First-principles data

formula & case & method & remark & O 1s core-level binding energy shift relative to the O average in the defect-free film [eV] \\
\hline
amorphous InGaZnO4 (cooled at 3 K/ps) & O atom (of a hydroxyl; neighbours Zn at 2.02 Å (which has 4 O), Ga at 2.16 Å (5 O), In at 2.32 Å (6 O); H at 0.991 Å; 0.99 Å from the defect) at interstitial H (charge +1; as a hydroxyl; nearest metals Zn at 2.4 Å, Zn at 2.5 Å, In at 2.6 Å, Ga at 2.9 Å and In at 3.0 Å) & LAK ΔSCF on r2SCAN geometries & a learned potential made the glass; includes a lasting rearrangement of the glass; without the cell's charged background, about 0.2 eV higher per unit of positive charge & 1.22 \\